Q: What does r2SCAN+rVV10 give for Ca2SrBaS4 (Imma, #74)?
A: The band gap pressure coefficient is -41.9 meV/GPa, the theoretical band-gap deformation potential dE_g/d ln V is 2.33 eV, the theoretical volume deformation potential of the minimum direct band gap is 2.33 eV and the bulk modulus is 55.7 GPa.